crystal; space group; case; theory; remark; result
amorphous Ga-Zn oxide (Ga:Zn = 2:1); -; "Zn atom (bonded to 4 O; 3.83 Å from the defect) at interstitial H (charge -1; as H on metal; nearest metals Zn at 1.7 Å, Ga at 1.7 Å, Ga at 2.8 Å, Ga at 3.0 Å and Ga at 3.4 Å)"; r²SCAN; "such values missed their lab check; a learned potential made the glass; usually not the lowest form at this charge"; "quadrupole coupling C_Q of ⁶⁷Zn 15.3 MHz; field-gradient asymmetry η 0.87"
reaction Ti(CH3)Cl3* → Ti(CH2)Cl3* + H* on Al-terminated γ-TiAl(110) precovered with 8.8 CH3 per nm²; -; surface cell area 1.37 nm²; optB88-vdW//rev-vdW-DF2; "the same calculation in rev-vdW-DF2 missed its lab check on clean surfaces' barriers; the layer has a lower arrangement that the search missed; the surface itself rearranges; the search may have missed a lower arrangement of the layer; may include a further rebuilding of the surface; the layer is metastable; only an estimate, as no saddle converged"; energy of the transition state less that on the clean surface, both relative to the gas 1.28 eV
low-density a-InGaZnO₄ (ρ = 5.24 g/cm³); -; O atom (neighbours Zn at 1.92 Å (which has 4 O), Zn at 2.00 Å (4 O), In at 2.21 Å (5 O), In at 2.23 Å (6 O)), melt-quench model no. 5, without defects, 1 eV smearing, energy calibration from the experimental ZnO peak position; r²SCAN with half a core hole; "such values missed their lab check; a learned potential made the glass"; "onset of the O K-edge absorption (where the cross-section reaches 0.25 Mb) 532.20 eV; centroid of the O K-edge absorption (over 528 to 548 eV) 538.78 eV; peak energy of the O K-edge absorption (1st of 2 peaks) 535.5 eV; peak energy of the O K-edge absorption (2nd of 2 peaks) 538.6 eV"
S on O's site near the interface of amorphous HfO2 on monolayer MoS2; -; 1.4 Å into the amorphous HfO2 from interface 2, at a site bonded to 3 Hf; HSE06+D3(BJ); "one site in one model; shallow levels aren't counted; includes a wider rearrangement of the stack; a more oxidized form may be more stable; its depth differs with its charge"; "stable charge with the Fermi level at the VBM of monolayer MoS2 6 e; stable charge with the Fermi level at the CBM of monolayer MoS2 0.00 e"
reaction ScCp2* → Sc(Cp)* + (Cp)* on Sc/Si-terminated ScSi(010) (axes c < a < b); -; -; rev-vdW-DF2; DFT didn't follow the whole path; "Sc-C distance in the transition state (breaking bond) 3.26 Å; magnitude of the transition state's imaginary frequency (rigid slab) 71 cm-1; net Bader charge on the adsorbate in the transition state -0.65 e; zero-point correction to the forward barrier -0.05 eV"
reaction Ru(CH2CHCHCH2)(PhEt)* → Ru(CH2CHCHCH2)* + PhEt* on Ru(10-15) precovered with 5.9 CO per nm²; -; 1.69 nm² cell, PhEt: ethylbenzene; RPBE//rev-vdW-DF2; "an adsorbed state may be short-lived; the saddle is mainly another motion than the bond's breaking"; activation barrier from the adsorbed reactant 0.06 eV
α-cristobalite SiO₂(101) surface with 4.9 single silanol groups per nm²; -; "Zr atom (in C9H17N2O3Zr; bonded to 2 N and 3 C, and to O of the surface) of the adsorbed product of the step O-Zr(C5H5)(NMe2)2* + O3 → O-Zr(NMe2)2(C5H5O3)* (earlier: ZrCp(NMe2)3 binds at O-H and loses NMe2 as HNMe2), surface coverage 0.61 nm⁻²"; r²SCAN ΔSCF on r²SCAN+rVV10 geometries; "not checked against measurements; the product may have lower forms; less sure for a transition metal in a compound"; "core-level Zr 3d5/2 binding-energy shift (relative to Zr bonded to 3 N and 5 C in gaseous ZrCp(NMe2)3) 0.68 eV; initial-state part of the Zr 3d5/2 shift (relative to Zr bonded to 3 N and 5 C in gaseous ZrCp(NMe2)3) 1.13 eV; final-state (screening) part of the Zr 3d5/2 shift (relative to Zr bonded to 3 N and 5 C in gaseous ZrCp(NMe2)3) -0.45 eV"
beta-Si₃N₄; -; vacancy-germanium pair (VN–GeSi), charge +3, on the N site with 3 Si at 1.73 Å, atom: Si with 3 N at 1.66 Å, 2.4 Å from the defect; r²SCAN; -; "Bader charge of Si (ground state) 2.98 e; change in the Bader charge of Si (from the perfect crystal) -0.13 e"
corundum (Al₂O₃); -; zirconium-lanthanum pair (ZrAl–LaAl), ground-state structure at each charge state q; r²SCAN; "the supercell may bias an open shell's anisotropy; not checked against measurements"; "slope of the formation energy with tensile biaxial strain in the (001) plane (charge 0) -1018 meV/%; slope of the formation energy with tensile strain under uniaxial stress along [100] (charge 0) -359 meV/%"
gas-phase ligand exchange between SiH₂I₂ and SiF₄ to form SiHFI₂ and SiHF₃; -; -; PW6B95-D3(BJ)//ωB97X-D3(BJ); not checked against measurements; reaction enthalpy at 298 K 11.4 kJ/mol
dangling bond on twofold Al-coordinated O with H added near the interface between amorphous Al₂O₃ and a WSe₂ monolayer; -; depth in a-Al₂O₃ = 1.3 Å, relative to interface 1; r²SCAN+rVV10; "one site in one model; this method missed its lab check"; "O-H bond length (charge state 0) 0.965 Å; harmonic O-H stretch wavenumber (charge state 0) 3739 cm-1; anharmonic O-H stretch wavenumber (charge state 0) 3552 cm-1; harmonic O-D stretch wavenumber (charge state 0) 2722 cm-1; anharmonic O-D stretch wavenumber (charge state 0) 2623 cm-1"
Al/P co-doped tetragonal HfO₂ (P42/nmc) with 9.38% Al and 9.38% P on the cation sites; -; zero stress, one Hf₂₆Al₃P₃O₆₄ special quasirandom structure (SQS); r²SCAN+rVV10; the tetragonal cell is distorted, and is tetragonal only on average; "effective coordination number of Al 4.3; mean bond length of Al 1.848 Å; effective coordination number of Hf 6.4; mean bond length of Hf 2.123 Å; effective coordination number of P 4.0; mean bond length of P 1.554 Å"
an adatom of F on free-standing monolayer 2H-WTe2; -; -; r²SCAN+rVV10; not checked against measurements; binding energy of the free neutral atom to the sheet (positive if bound) 2.21 eV
β-Ga2O3; C2/m; Mo on Ga's site, charge 0, spin 3/2, on the Ga site with 6 O at a mean 2.00 Å, about Cs symmetry, nucleus: Ga with 4 O at 1.82 to 1.86 Å, 3.37 Å from the atom with the most spin, mean of 2 alike; r²SCAN on HSE06 geometries; "the isotropic part lacks core polarization; in a test radical the isotropic part was over 25% off the all-electron value"; "isotropic ⁶⁹Ga hyperfine coupling a 26.0 MHz; axial ⁶⁹Ga hyperfine coupling b (A∥ = a + 2b) 0.91 MHz"
amorphous Ga-Zn mixed oxide with a molar Ga-to-Zn ratio of 1:1; -; "O atom (bonded to 4 Zn; 3.50 Å from the defect) at interstitial H (charge -1; as a hydroxyl; nearest metals Zn at 2.6 Å, Ga at 2.6 Å, Zn at 2.7 Å, Zn at 2.8 Å and Ga at 2.9 Å)"; r²SCAN; "not checked against measurements; a learned potential made the glass; metals trap two of the electrons; without the cell's charged background, about 0.2 eV higher per unit of positive charge; with the core hole its sign may differ"; "initial-state O 1s binding-energy shift (relative to its element's mean in the defect-free film) -0.22 eV; initial-state O 1s binding-energy shift (relative to the same atom without the defect) -0.36 eV"
Cl elimination from adsorbed cyclo[CH(SiCl)CHCHCHCH] to adsorbed cyclo[CH(Si)CHCHCHCH] plus adsorbed Cl on the Si-terminated Mo₅Si₃(110) surface; -; -; r²SCAN+rVV10//rev-vdW-DF2; the same calculation in rev-vdW-DF2 missed its lab check; activation barrier from the adsorbed reactant 1.01 eV
wurtzite GaN; -; silicon-cadmium pair (SiGa–CdGa), ground-state structure at each charge state q; HSE06; not checked against measurements; "transition level above the valence band top at a hydrostatic volume change of -1.5% (+1/0) 0.148 eV; transition level above the valence band top at a hydrostatic volume change of +1.5% (+1/0) 0.165 eV; transition level above the valence band top at -2% biaxial strain in the (001) plane (+1/0) 0.137 eV; transition level above the valence band top at +2% biaxial strain in the (001) plane (+1/0) 0.067 eV; transition level above the valence band top at -1% strain under uniaxial stress along [100] in the most favourable orientation (+1/0) 0.139 eV; transition level above the valence band top at +1% strain under uniaxial stress along [100] in the most favourable orientation (+1/0) 0.150 eV"
AlSb; F-43m; Ge on Al's site, charge -1, Ge relaxed off the site, like an interstitial beside a vacancy, no free-carrier scattering, 1e20 defects/cm³; r²SCAN + T-matrix and Boltzmann transport; "this method missed its lab check on dopants that give free carriers; the defect's scattering is probably a little low"; lattice thermal conductivity at 300 K (with only the defect's force-constant change) 18.5 W/(m K)
amorphous In-Zn oxide (In:Zn = 5:1); -; "In atom (bonded to 5 O; to 4 O without the defect; 3.43 Å from the defect) at interstitial H (charge +1; as a hydroxyl; nearest metals In at 2.6 Å, In at 2.7 Å, In at 2.8 Å, In at 2.9 Å and In at 3.0 Å)"; HSE06 on r²SCAN geometries; "such values missed their lab check, which had only other elements; a learned potential made the glass"; quadrupole coupling C_Q of ¹¹⁵In 322 MHz
wz-CdS (P6_3mc) with 1.39% In substitution on the Cd sublattice, 2.8×10²⁰ cm⁻³; -; ordered neutral dopants, lattice constants fixed at pristine r2SCAN+rVV10 values; r²SCAN; not checked against measurements; change from spin-orbit coupling in the Fermi level's depth in the band (undoped host with as many electrons in rigid bands) -0.001 eV
hydroxylated (001) surface of anatase TiO₂, bearing 4.7 terminal OH groups per square nanometre; -; "reaction O-H* + O-TiI3* → (O)2TiI2* + HI (later ligand exchange; following O-H* + TiI4 → O-TiI3* + HI; the grafted Ti is bonded to one O and one OH of the surface), 1.28 nm² surface cell"; transition-state theory on HSE06-D3(BJ)//r²SCAN+rVV10; r2SCAN+rVV10 missed its lab check on barriers; "log10 of the rate constant of crossing the barrier in s⁻¹ (100 °C) 8.0; log10 of the rate constant of crossing the barrier in s⁻¹ (200 °C) 8.8; log10 of the rate constant of crossing the barrier in s⁻¹ (300 °C) 9.4; log10 of the rate constant of crossing the barrier in s⁻¹ (400 °C) 9.8"
H_i in a-In-Ti-O (In:Ti = 5:1); -; N = 155 atoms, sample 2; HSE06 + transition-state theory with r²SCAN prefactors; "a learned potential made the glass; the activation energy is too high, to judge by measurements on In-Ga-Zn oxides"; "log10 of the defect's diffusivity in cm²/s (charge +1, at 100 °C) -20.6; log10 of the defect's diffusivity in cm²/s (charge +1, at 200 °C) -16.4; log10 of the defect's diffusivity in cm²/s (charge +1, at 300 °C) -13.5; log10 of the defect's diffusivity in cm²/s (charge +1, at 400 °C) -11.5"
GaAs(001)-β2(2×4), clean; -; reaction Si2H6(g) → SiH3* + SiH3* (dissociative adsorption) at the two atoms of one dimer (bare As and bare As), top-layer dimer, 2.55 nm² cell; transition-state theory on r²SCAN+rVV10; this method missed its lab check on barriers; "log10 of the rate of crossing the barrier in s⁻¹ (from the gas at 1 Torr, per free site, 400 °C) -10.0; log10 of the rate of crossing the barrier in s⁻¹ (from the gas at 1 Torr, per free site, 550 °C) -7.7; log10 of the rate of crossing the barrier in s⁻¹ (from the gas at 1 Torr, per free site, 700 °C) -6.1; log10 of the rate constant of crossing the barrier in s⁻¹ (from the adsorbed state, 400 °C) -3.4; log10 of the rate constant of crossing the barrier in s⁻¹ (from the adsorbed state, 550 °C) -0.5; log10 of the rate constant of crossing the barrier in s⁻¹ (from the adsorbed state, 700 °C) 1.5"
cubic Y2O3; Ia-3; Al on Y's site, charge +1, spin 1/2, on the Y site with 6 O at a mean 2.28 Å, about C1 symmetry, nucleus: O with 1 Al at 1.88 Å and 3 Y at 2.40 to 2.54 Å, 2.96 Å from the atom with the most spin; DD-PBE0 on HSE06 geometries; -; "isotropic ¹⁷O hyperfine coupling a -2.89 MHz; axial ¹⁷O hyperfine coupling b (A∥ = a + 2b) -5.50 MHz; quadrupole coupling eQVzz/h of ¹⁷O -2.58 MHz; net spin on the atom (in its Voronoi cell) 0.029 electrons"
CNH₂ surface species on a Ni₂Al₃(101̄1) slab with aluminum termination; -; -; r²SCAN+rVV10//rev-vdW-DF2; the same calculation in rev-vdW-DF2 missed its lab check; formation energy (against CH4(g), NH3(g) and H2(g)) 1.03 eV
interstitial O near the interface of Al2O3 on 4H-SiC(0001); -; 0.4 Å into the amorphous Al2O3 from interface 2, the C face, (000-1), of 4H-SiC against Al2O3, bonded to 1 C + 2 Si at charge +2, bonded to 1 Al + 1 C at charge -2; HSE06; "one site in one model; its depth differs with its charge"; "net spin moment (charge state +2) 0.00 μB; length of the O atom's shortest bond, to C (charge state +2) 1.349 Å; intrinsic atomic orbital (IAO) charge of the O atom (charge state +2) -0.54 e"
amorphous In-Ga-Zn oxide (In:Ga:Zn = 2:1:3); -; metal atom (of those within 4 Å) whose 1s level changes most at an O vacancy (charge +2); HSE06 ΔSCF on r²SCAN geometries; "not checked against measurements; a learned potential made the glass; some sites include a lasting rearrangement of the glass"; "scatter (1σ) of the core-level In 3d binding-energy shift (over 13 sites where that is In) 0.39 eV; scatter (1σ) of the core-level Zn 2p binding-energy shift (over 17 sites where that is Zn) 0.45 eV"
formation of the CO⁺/Cr(CO)₄(PH₃)⁻ ion pair in electron collisions with free Cr(CO)₅(PH₃) molecules; -; -; r²SCAN-D4//ωB97X-D3(BJ); not checked against measurements; thermochemical threshold energy at 0 K 13.83 eV
Hf; P63/mmc; Na migration by the vacancy mechanism, on Hf's site, paired with a vacancy of Hf; r²SCAN; this method missed its lab check on differences between solutes; "activation energy of diffusion with equilibrium vacancies 3.46 eV; activation energy of diffusion at a fixed vacancy concentration 0.93 eV"
SiO₂ on (001)-oriented Si₀.₇₅Ge₀.₂₅ strained to match the silicon lattice; -; "Si atom (bonded to 3 Si at 2.33 to 2.34 Å and 1 Ge at 2.37 Å; 2.6 Å from the defect's centre; 8.9 Å into the Si0.75Ge0.25 from the interface) at interstitial H (charge -1; 8.9 Å into the Si0.75Ge0.25 from the interface) in a stack"; HSE06 ΔSCF; "atoms' shifts narrowly missed their lab check; one small model of the interface; the alloy is an ordered stand-in; the frozen core made Si's shifts 12% too large in test molecules"; core-level Si 2p binding-energy shift (relative to the mean line inside the Si0.75Ge0.25 without the defect) -0.53 eV
oxygen interstitial near the heterointerface of an amorphous Al₂O₃ film on amorphous InGaZn₄O₇; -; 4.3 Å into the amorphous InGaZn4O7 from interface 1, bonded to 1 Ga + 1 In + 2 Zn at charge 0, bonded to 2 Al + 1 In + 1 Zn at charge -2; HSE06; "one site in one model; a metastable level; the glass itself may hold the carrier; the defect moves or rebonds away from this site; its depth differs with its charge; this method missed its lab check"; "transition level above valence band of amorphous InGaZn4O7 (0/-1) 2.39 eV; transition level below conduction band of amorphous InGaZn4O7 (0/-1) 0.08 eV; transition level above valence band of amorphous Al2O3 (0/-1) 2.18 eV; transition level below conduction band of amorphous Al2O3 (0/-1) 3.25 eV"
otherwise H-covered 3C-SiC(001)-2×1; -; reaction BH3(g) → BH2* + H* (dissociative adsorption) at the two atoms of one dimer (bare Si and bare Si), 1.52 nm² surface cell; rev-vdW-DF2//r²SCAN+rVV10; not checked against measurements; "adsorption energy before reaction (negative if bound) -1.70 eV; reaction energy (from the separated reactants to the product) -3.30 eV"